Compound; Symmetry; Functional; Atomic volume [Å^3/atom]
orthorhombic As1 Hf1 Rh1; Pnma, no. 62; r2SCAN; 16.2
cubic Co2 Ge3 Si1; Pn-3m, no. 224; r2SCAN; 14.0
tetragonal Hg1 Na2 Se4 Sn1; I-4, no. 82; r2SCAN; 30.9
tetragonal Fe1 Pt1 Ta4; P4/mcc, no. 124; EAM (force field); 16.7